gaseous (1,3-cyclohexadiene)(methylcyclopentadienyl)iridium (Ir(MeCp)(chd)), Ir atom (bonded to 9 C), isolated molecule; r²SCAN+rVV10; length of the shortest iridium–carbon bond: 2.11 angstrom; Ir-C bond length (max): 2.27 angstrom